4H-SiC in P63mc, interstitial Mn, 4H polytype, charge +1, no free-carrier scattering, 1e20 defects/cm³ / r2SCAN + T-matrix and Boltzmann transport (remark: this method missed its lab check on dopants that give free carriers; the defect's scattering is probably a little low) / average rate of phonon scattering by defects at 2 THz 0.33 ns⁻¹ / average rate of phonon scattering by defects at 3 THz 1.8 ns⁻¹ / average rate of phonon scattering by defects at 4 THz 6.4 ns⁻¹ / average rate of phonon scattering by defects at 6 THz 43 ns⁻¹ / average rate of phonon scattering by defects at 8 THz 120 ns⁻¹ / average rate of phonon scattering by defects at 12 THz 110 ns⁻¹
ZnO (zinc oxide), hydrogen at an interstitial site (H_i), [defect] = 1×10²⁰ cm⁻³, q = +1, ignoring scattering from mobile carriers / PBEsol (partly with r2SCAN force constants) + T-matrix and Boltzmann transport (remark: the same calculation in r2SCAN missed its lab check on dopants that give free carriers; the defect's scattering is probably a little low; the longest shear waves are probably too slow; rough, as an atom is too loosely held to be harmonic) / average rate of phonon scattering by defects at 0.5 THz 0.26 ns⁻¹ / average rate of phonon scattering by defects at 1 THz 7.0 ns⁻¹
cubic C (carbon) in Fd-3m, aluminum at an interstitial site (Al_i), [defect] = 1×10²⁰ cm⁻³, q = -1, ignoring scattering from mobile carriers / r2SCAN + T-matrix and Boltzmann transport (remark: this method missed its lab check on dopants that give free carriers) / average rate of phonon scattering by defects at 4 THz 1.1 ns⁻¹ / average rate of phonon scattering by defects at 6 THz 7.0 ns⁻¹ / average rate of phonon scattering by defects at 8 THz 39 ns⁻¹ / average rate of phonon scattering by defects at 12 THz 330 ns⁻¹ / average rate of phonon scattering by defects at 16 THz 250 ns⁻¹ / average rate of phonon scattering by defects at 24 THz 230 ns⁻¹
zincblende boron nitride, oxygen at an interstitial site (O_i), charge state +1, 1 unpaired electron, free-carrier scattering neglected, defect concentration 1 × 10²⁰ cm⁻³ / PBEsol (partly with r2SCAN force constants) + T-matrix and Boltzmann transport (remark: the same calculation in r2SCAN missed its lab check on dopants that give free carriers; the defect's scattering is probably a little low; leaves out scattering by the defect's spin or reorientation; from a small supercell, whose images affect the defect strongly) / average rate of phonon scattering by defects at 3 THz 0.15 ns⁻¹ / average rate of phonon scattering by defects at 4 THz 0.54 ns⁻¹ / average rate of phonon scattering by defects at 6 THz 3.7 ns⁻¹ / average rate of phonon scattering by defects at 8 THz 23 ns⁻¹ / average rate of phonon scattering by defects at 12 THz 130 ns⁻¹ / average rate of phonon scattering by defects at 16 THz 110 ns⁻¹
rutile germania, nitrogen substituting for oxygen (N_O), [defect] = 1×10²⁰ cm⁻³, q = -1, ignoring scattering from mobile carriers / PBEsol (partly with r2SCAN force constants) + T-matrix and Boltzmann transport (remark: the same calculation in r2SCAN missed its lab check on dopants that give free carriers; the defect's scattering is probably a little low) / average rate of phonon scattering by defects at 1.5 THz 0.036 ns⁻¹ / average rate of phonon scattering by defects at 2 THz 0.11 ns⁻¹ / average rate of phonon scattering by defects at 3 THz 0.80 ns⁻¹ / average rate of phonon scattering by defects at 4 THz 4.7 ns⁻¹ / average rate of phonon scattering by defects at 6 THz 26 ns⁻¹ / average rate of phonon scattering by defects at 8 THz 20 ns⁻¹
cubic boron arsenide, antimony substituting for arsenic (Sb_As), charge q = 0, n_def = 1×10²⁰ cm⁻³ / PBEsol (partly with r2SCAN force constants) + T-matrix and Boltzmann transport (remark: the same calculation in r2SCAN missed its lab check) / average rate of phonon scattering by defects at 1.5 THz 0.13 ns⁻¹ / average rate of phonon scattering by defects at 2 THz 0.52 ns⁻¹ / average rate of phonon scattering by defects at 3 THz 6.7 ns⁻¹ / average rate of phonon scattering by defects at 4 THz 65 ns⁻¹ / average rate of phonon scattering by defects at 6 THz 26 ns⁻¹ / average rate of phonon scattering by defects at 8 THz 18 ns⁻¹
InP (indium phosphide), gadolinium substituting for indium (Gd_In), charge q = 0, n_def = 1×10²⁰ cm⁻³ / PBEsol (partly with r2SCAN force constants) + T-matrix and Boltzmann transport (remark: the same calculation in r2SCAN missed its lab check) / average rate of phonon scattering by defects at 0.5 THz 0.21 ns⁻¹ / average rate of phonon scattering by defects at 1 THz 8.2 ns⁻¹ / average rate of phonon scattering by defects at 1.5 THz 110 ns⁻¹ / average rate of phonon scattering by defects at 2 THz 42 ns⁻¹ / average rate of phonon scattering by defects at 3 THz 2.4 ns⁻¹
AlSb (aluminum antimonide), beryllium substituting for aluminum (Be_Al), [defect] = 1×10²⁰ cm⁻³, q = -1, ignoring scattering from mobile carriers / HSE06 (partly with r2SCAN force constants) + T-matrix and Boltzmann transport (remark: the same calculation in r2SCAN missed its lab check on dopants that give free carriers; the defect's scattering is probably a little low) / average rate of phonon scattering by defects at 0.5 THz 0.0034 ns⁻¹ / average rate of phonon scattering by defects at 1 THz 0.084 ns⁻¹ / average rate of phonon scattering by defects at 1.5 THz 0.95 ns⁻¹ / average rate of phonon scattering by defects at 2 THz 7.0 ns⁻¹ / average rate of phonon scattering by defects at 3 THz 19 ns⁻¹
diamond-cubic Ge in Fd-3m, S on Ge's site, neutral, 1e20 defects/cm³ / PBEsol (partly with r2SCAN force constants) + T-matrix and Boltzmann transport (remark: the same calculation in r2SCAN missed its lab check; rough, as its electronic state depends on the k-points; the host's gap nearly or wholly closes in this functional; the force constants are rough) / average rate of phonon scattering by defects at 0.5 THz 0.16 ns⁻¹ / average rate of phonon scattering by defects at 1 THz 3.4 ns⁻¹ / average rate of phonon scattering by defects at 1.5 THz 35 ns⁻¹ / average rate of phonon scattering by defects at 2 THz 55 ns⁻¹ / average rate of phonon scattering by defects at 3 THz 30 ns⁻¹ / average rate of phonon scattering by defects at 4 THz 27 ns⁻¹
monoclinic gallium(III) oxide, V_O, oxygen site of coordination number 4, charge state +2, defects at 1E20/cm3, phonon scattering by carriers ignored / PBEsol (partly with r2SCAN force constants) + T-matrix and Boltzmann transport (remark: the same calculation in r2SCAN missed its lab check on dopants that give free carriers; the defect's scattering is probably a little low; a lower structure may have been missed; this charge state may not be the stable one) / average rate of phonon scattering by defects at 1.5 THz 4.1 ns⁻¹ / average rate of phonon scattering by defects at 2 THz 16 ns⁻¹ / average rate of phonon scattering by defects at 3 THz 85 ns⁻¹ / average rate of phonon scattering by defects at 4 THz 85 ns⁻¹ / average rate of phonon scattering by defects at 6 THz 89 ns⁻¹
α-Al2O3 in R-3c, interstitial Li, charge +1, no free-carrier scattering, 1e20 defects/cm³ / PBEsol (partly with r2SCAN force constants) + T-matrix and Boltzmann transport (remark: the same calculation in r2SCAN missed its lab check on dopants that give free carriers; the defect's scattering is probably a little low) / average rate of phonon scattering by defects at 2 THz 0.11 ns⁻¹ / average rate of phonon scattering by defects at 3 THz 0.57 ns⁻¹ / average rate of phonon scattering by defects at 4 THz 1.9 ns⁻¹ / average rate of phonon scattering by defects at 6 THz 19 ns⁻¹ / average rate of phonon scattering by defects at 8 THz 75 ns⁻¹ / average rate of phonon scattering by defects at 12 THz 110 ns⁻¹
m-hafnia, yttrium substituting for hafnium (Y_Hf), [defect] = 1×10²⁰ cm⁻³, q = -1, ignoring scattering from mobile carriers / PBEsol (partly with r2SCAN force constants) + T-matrix and Boltzmann transport (remark: the same calculation in r2SCAN missed its lab check on dopants that give free carriers; the defect's scattering is probably a little low; the host's anharmonic force constants fit less well than usual) / average rate of phonon scattering by defects at 1.5 THz 0.78 ns⁻¹ / average rate of phonon scattering by defects at 2 THz 2.2 ns⁻¹ / average rate of phonon scattering by defects at 3 THz 11 ns⁻¹ / average rate of phonon scattering by defects at 4 THz 43 ns⁻¹ / average rate of phonon scattering by defects at 6 THz 50 ns⁻¹ / average rate of phonon scattering by defects at 8 THz 73 ns⁻¹
cubic boron phosphide, arsenic substituting for boron (As_B), [defect] = 1×10²⁰ cm⁻³, q = +2, ignoring scattering from mobile carriers / PBEsol (partly with r2SCAN force constants) + T-matrix and Boltzmann transport (remark: the same calculation in r2SCAN missed its lab check on dopants that give free carriers; from a small supercell, whose images affect the defect strongly) / average rate of phonon scattering by defects at 1.5 THz 0.20 ns⁻¹ / average rate of phonon scattering by defects at 2 THz 0.74 ns⁻¹ / average rate of phonon scattering by defects at 3 THz 6.5 ns⁻¹ / average rate of phonon scattering by defects at 4 THz 72 ns⁻¹ / average rate of phonon scattering by defects at 6 THz 100 ns⁻¹ / average rate of phonon scattering by defects at 8 THz 93 ns⁻¹
wurtzite GaN in P63mc, interstitial F, charge -1, no free-carrier scattering, 1e20 defects/cm³ / HSE06 (partly with r2SCAN force constants) + T-matrix and Boltzmann transport (remark: the same calculation in r2SCAN missed its lab check on dopants that give free carriers; the defect's scattering is probably a little low) / average rate of phonon scattering by defects at 1 THz 0.055 ns⁻¹ / average rate of phonon scattering by defects at 1.5 THz 0.27 ns⁻¹ / average rate of phonon scattering by defects at 2 THz 0.84 ns⁻¹ / average rate of phonon scattering by defects at 3 THz 4.1 ns⁻¹ / average rate of phonon scattering by defects at 4 THz 14 ns⁻¹ / average rate of phonon scattering by defects at 6 THz 29 ns⁻¹
rhombohedral ZnInGaO4 (indium gallium zinc oxide) in R3m, niobium substituting for indium (Nb_In), ordered model, q = +2, n_def = 1×10²⁰ cm⁻³, without phonon-carrier scattering / HSE06 (partly with r2SCAN force constants) + T-matrix and Boltzmann transport (remark: the same calculation in r2SCAN missed its lab check on dopants that give free carriers; the defect's scattering is probably a little low; the change in the bonds probably reaches beyond the atoms calculated; the real, disordered material conducts heat much less well) / average rate of phonon scattering by defects at 0.5 THz 0.024 ns⁻¹ / average rate of phonon scattering by defects at 1 THz 0.32 ns⁻¹ / average rate of phonon scattering by defects at 1.5 THz 2.3 ns⁻¹ / average rate of phonon scattering by defects at 2 THz 62 ns⁻¹ / average rate of phonon scattering by defects at 3 THz 69 ns⁻¹ / average rate of phonon scattering by defects at 4 THz 83 ns⁻¹
AlAs (aluminum arsenide), oxygen substituting for arsenic (O_As), off-centre O configuration, q = -1, n_def = 1 × 10^20 cm^-3, phonon–electron scattering omitted / PBEsol (partly with r2SCAN force constants) + T-matrix and Boltzmann transport (remark: the same calculation in r2SCAN missed its lab check on dopants that give free carriers; the defect's scattering is probably a little low) / average rate of phonon scattering by defects at 0.5 THz 0.068 ns⁻¹ / average rate of phonon scattering by defects at 1 THz 1.3 ns⁻¹ / average rate of phonon scattering by defects at 1.5 THz 9.1 ns⁻¹ / average rate of phonon scattering by defects at 2 THz 47 ns⁻¹ / average rate of phonon scattering by defects at 3 THz 110 ns⁻¹ / average rate of phonon scattering by defects at 4 THz 110 ns⁻¹
beta-silicon nitride, antimony substituting for silicon (Sb_Si), [defect] = 1×10²⁰ cm⁻³, q = +1, ignoring scattering from mobile carriers / PBEsol (partly with r2SCAN force constants) + T-matrix and Boltzmann transport (remark: the same calculation in r2SCAN missed its lab check on dopants that give free carriers; the defect's scattering is probably a little low; this method makes the pure crystal's conductivity far too high) / average rate of phonon scattering by defects at 2 THz 4.2 ns⁻¹ / average rate of phonon scattering by defects at 3 THz 73 ns⁻¹ / average rate of phonon scattering by defects at 4 THz 360 ns⁻¹ / average rate of phonon scattering by defects at 6 THz 130 ns⁻¹ / average rate of phonon scattering by defects at 8 THz 130 ns⁻¹ / average rate of phonon scattering by defects at 12 THz 110 ns⁻¹
wurtzite AlN in P63mc, interstitial Li, charge +1, no free-carrier scattering, 1e20 defects/cm³ / r2SCAN + T-matrix and Boltzmann transport (remark: this method missed its lab check on dopants that give free carriers; the defect's scattering is probably a little low) / average rate of phonon scattering by defects at 2 THz 0.10 ns⁻¹ / average rate of phonon scattering by defects at 3 THz 0.54 ns⁻¹ / average rate of phonon scattering by defects at 4 THz 1.8 ns⁻¹ / average rate of phonon scattering by defects at 6 THz 13 ns⁻¹ / average rate of phonon scattering by defects at 8 THz 74 ns⁻¹ / average rate of phonon scattering by defects at 12 THz 87 ns⁻¹
zinc-blende GeSi in F-43m, Mg on Ge's site, ordered model, charge -2, no free-carrier scattering, 1e20 defects/cm³ / PBEsol (partly with r2SCAN force constants) + T-matrix and Boltzmann transport (remark: the same calculation in r2SCAN missed its lab check on dopants that give free carriers; the change in the bonds probably reaches beyond the atoms calculated; the real, disordered material conducts heat much less well) / average rate of phonon scattering by defects at 0.5 THz 0.051 ns⁻¹ / average rate of phonon scattering by defects at 1 THz 0.88 ns⁻¹ / average rate of phonon scattering by defects at 1.5 THz 6.3 ns⁻¹ / average rate of phonon scattering by defects at 2 THz 83 ns⁻¹ / average rate of phonon scattering by defects at 3 THz 80 ns⁻¹ / average rate of phonon scattering by defects at 4 THz 65 ns⁻¹
MgO (magnesium oxide), cerium substituting for magnesium (Ce_Mg), [defect] = 1×10²⁰ cm⁻³, q = +2, ignoring scattering from mobile carriers / r2SCAN + T-matrix and Boltzmann transport (remark: this method missed its lab check on dopants that give free carriers; the defect's scattering is probably a little low) / average rate of phonon scattering by defects at 2 THz 2.9 ns⁻¹ / average rate of phonon scattering by defects at 3 THz 32 ns⁻¹ / average rate of phonon scattering by defects at 4 THz 390 ns⁻¹ / average rate of phonon scattering by defects at 6 THz 120 ns⁻¹ / average rate of phonon scattering by defects at 8 THz 150 ns⁻¹ / average rate of phonon scattering by defects at 12 THz 230 ns⁻¹
zinc-blende InAs in F-43m, S on As's site, charge +1, no free-carrier scattering, 1e20 defects/cm³ / HSE06 (partly with r2SCAN force constants) + T-matrix and Boltzmann transport (remark: the same calculation in r2SCAN missed its lab check on dopants that give free carriers; the defect's scattering is probably a little low) / average rate of phonon scattering by defects at 0.5 THz 0.012 ns⁻¹ / average rate of phonon scattering by defects at 1 THz 0.37 ns⁻¹ / average rate of phonon scattering by defects at 1.5 THz 6.5 ns⁻¹ / average rate of phonon scattering by defects at 2 THz 13 ns⁻¹
bixbyite indium(III) oxide, potassium substituting for indium (K_In), 1 × 10²⁰ cm⁻³ defects in the -2 charge state on S6 indium sites, excluding phonon scattering by free carriers / HSE06 (partly with r2SCAN force constants) + T-matrix and Boltzmann transport (remark: the same calculation in r2SCAN missed its lab check on dopants that give free carriers; the defect's scattering is probably a little low) / average rate of phonon scattering by defects at 0.5 THz 0.038 ns⁻¹ / average rate of phonon scattering by defects at 1 THz 0.50 ns⁻¹ / average rate of phonon scattering by defects at 1.5 THz 2.3 ns⁻¹ / average rate of phonon scattering by defects at 2 THz 12 ns⁻¹ / average rate of phonon scattering by defects at 3 THz 45 ns⁻¹ / average rate of phonon scattering by defects at 4 THz 37 ns⁻¹
zinc-blende GaAs in F-43m, Sb on Ga's site, charge +1, 1 unpaired electron, no free-carrier scattering, 1e20 defects/cm³ / HSE06 (partly with r2SCAN force constants) + T-matrix and Boltzmann transport (remark: the same calculation in r2SCAN missed its lab check on dopants that give free carriers; the defect's scattering is probably a little low; leaves out scattering by the defect's spin or reorientation; from a small supercell, whose images affect the defect strongly) / average rate of phonon scattering by defects at 0.5 THz 0.26 ns⁻¹ / average rate of phonon scattering by defects at 1 THz 9.3 ns⁻¹ / average rate of phonon scattering by defects at 1.5 THz 250 ns⁻¹ / average rate of phonon scattering by defects at 2 THz 84 ns⁻¹ / average rate of phonon scattering by defects at 3 THz 42 ns⁻¹ / average rate of phonon scattering by defects at 4 THz 10 ns⁻¹
zincblende aluminum phosphide in F-43m, cobalt substituting for aluminum (Co_Al), defect conc. 1E20/cm3, q = -1, 3 unpaired e⁻, excl. free-carrier scattering / HSE06 (partly with r2SCAN force constants) + T-matrix and Boltzmann transport (remark: the same calculation in r2SCAN missed its lab check on dopants that give free carriers; the defect's scattering is probably a little low; leaves out scattering by the defect's spin or reorientation) / average rate of phonon scattering by defects at 1 THz 0.084 ns⁻¹ / average rate of phonon scattering by defects at 1.5 THz 0.52 ns⁻¹ / average rate of phonon scattering by defects at 2 THz 2.3 ns⁻¹ / average rate of phonon scattering by defects at 3 THz 45 ns⁻¹ / average rate of phonon scattering by defects at 4 THz 71 ns⁻¹ / average rate of phonon scattering by defects at 6 THz 48 ns⁻¹
GaP (gallium phosphide), boron substituting for gallium (B_Ga), charge q = 0, n_def = 1×10²⁰ cm⁻³ / PBEsol (partly with r2SCAN force constants) + T-matrix and Boltzmann transport (remark: the same calculation in r2SCAN missed its lab check) / average rate of phonon scattering by defects at 0.5 THz 0.013 ns⁻¹ / average rate of phonon scattering by defects at 1 THz 0.23 ns⁻¹ / average rate of phonon scattering by defects at 1.5 THz 1.5 ns⁻¹ / average rate of phonon scattering by defects at 2 THz 6.8 ns⁻¹ / average rate of phonon scattering by defects at 3 THz 53 ns⁻¹